Formula & Space group & Theory & Smallest first-neighbour distance of nitrogen [angstrom] & Distance from nitrogen to the furthest atom in its first coordination sphere [angstrom] \\
\hline
InHfTi2N4 & P2/m & r2SCAN meta-GGA & 2.170 & 2.270 \\
Y$_{8}$ON & C2 & r2SCAN meta-GGA & 2.188 & 2.197 \\
C$_{6}$H$_{8}$N$_{2}$O$_{3}$ & C2/c & r²SCAN+D3(BJ) & 1.022 & 1.341 \\
Ba$_{2}$Sr$_{4}$N$_{3}$H$_{3}$ & C2/m & HSE06 hybrid DFT & 2.550 & 2.697 \\
C$_{6}$N$_{12}$O$_{16}$ & P2$_{1}$/c & HSE06+D3 & 1.201 & 1.404 \\
ordered Ta$_{0.5}$Nb$_{1.5}$AsN & Cm & r2SCAN meta-GGA & 2.245 & 2.374 \\
Sr$_{5}$N$_{2}$Se$_{2}$ & C2/m & HSE06 hybrid DFT & 2.489 & 2.811 \\
ordered Sc$_{0.75}$In$_{0.25}$N & C2/c & r2SCAN meta-GGA & 2.207 & 2.329 \\
C$_{5}$H$_{4}$N$_{2}$O$_{2}$ & P2$_{1}$/m & HSE06+D3 & 1.323 & 1.332 \\
C$_{5}$H$_{5}$ClIN & P2$_{1}$/m & HSE06+D3 & 1.047 & 1.047 \\
Ti4N3SO & Cm & r2SCAN meta-GGA & 2.004 & 2.200 \\
C$_{6}$H$_{8}$N$_{2}$O$_{2}$ & P2$_{1}$/c & r²SCAN+D3(BJ) & 1.286 & 1.371 \\